O-vacancy defect in an a-In-Ti-O film composition of In:Ti = 5:1 (atomic) (Fermi energy at E<sub>C</sub>, chemical potential set by ½O<sub>2</sub>) was studied in HSE06 (remark: a learned potential made the glass; not checked against measurements; single trapped electrons weren't searched, and may be lower in hybrids), where its standard deviation over sites of the formation energy (charge +2) equals 0.49 eV.
MgZnO2 (Pmc21) with Sb on 12.5% of the Mg sites (2.6×10²¹ cm⁻³) (ordered alloy, periodic array of neutral dopants, at the undoped r2SCAN lattice, site symmetry m, no spin-orbit coupling) was studied in LAK on r2SCAN geometries (remark: not checked against measurements; the host is distorted throughout the cell; another form is close in energy, and other methods may prefer it), where its calculated mean energy of the lowest majority-spin impurity band in the gap (above the valence band edge) equals 0.53 eV, its calculated bottom of the lowest majority-spin impurity band in the gap (above the valence band edge) equals 0.26 eV, its calculated top of the lowest majority-spin impurity band in the gap (above the valence band edge) equals 0.63 eV, its filling of the lowest majority-spin impurity band in the gap equals 100 %, its share on Sb of the lowest majority-spin impurity band in the gap equals 21 % and its share on Sb's neighbors of the lowest majority-spin impurity band in the gap equals 57 %.